diamond cubic Si [Fd-3m], vacancy of Si, in its lowest form at each charge
functional: DD-r²SCAN
remark: the spin is unsure
(+/0) thermodynamic transition level above the valence band edge: 0.18 eV
dε(+1/0)/dP, referenced to the VBM: -84 meV/GPa
pressure derivative of the (+1/0) level depth below the conduction-band minimum: 67 meV/GPa

zincblende InAs, niobium-for-indium substitution (NbIn)
functional: r²SCAN+rVV10 with HSE06 band edges
remark: spin-orbit coupling matters here, and is left out; less sure for a partly filled d or f shell; a charge may not be stable; this method missed its lab check
(2+/+) thermodynamic transition level above the valence band edge: 0.15 eV
(2+/+) thermodynamic transition level below the conduction band edge: 0.27 eV

a vacancy of S beside a vacancy of S across the layer in free-standing monolayer GeS (puckered)
functional: dielectric-dependent range-separated hybrid r²SCAN
remark: the defect holds the carrier little better than the perfect sheet does; an unsure charge correction; such values missed their lab check
(2+/+) thermodynamic transition level above the valence band edge: -0.01 eV
(2+/+) thermodynamic transition level below the conduction band edge: 3.47 eV
absolute (+2/+1) transition level (vacuum level = 0): -6.15 eV

substitutional Sn on the Mo site in freestanding 2H-MoTe2 monolayer
functional: dielectric-dependent range-separated hybrid r²SCAN
remark: such values missed their lab check
(+/0) thermodynamic transition level above the valence band edge: 0.49 eV
(+/0) thermodynamic transition level below the conduction band edge: 1.41 eV
absolute (+1/0) transition level (vacuum level = 0): -4.91 eV
(0/-) thermodynamic transition level above the valence band edge: 1.01 eV
(0/-) thermodynamic transition level below the conduction band edge: 0.89 eV
absolute (0/-1) transition level (vacuum level = 0): -4.39 eV